Q: What does r²SCAN+rVV10 give for HoB3O6 (#148) (remark: 4f levels left out)?
A: The calculated difference between the minimum direct gap and the fundamental band gap of the freestanding monolayer is 0.05 eV, the monolayer ionization potential is 7.36 eV, the vacuum level difference across the freestanding monolayer is 0.00 eV, the calculated E_g(monolayer) − E_g(bulk) is 0.22 eV and the exfoliation energy is 20.9 meV/Å².